Simulation summary

r2SCAN predicts that Sm2ScSi2 [P4/mbm] (remark: 4f moments left out) has a magnetic moment per atom of 0.1 μB/atom.
r2SCAN gives orthorhombic NiNdSi2 [Cmcm, orthorhombic] (remark: 4f moments left out) a magnetic moment per atom of 0.0 μB/atom.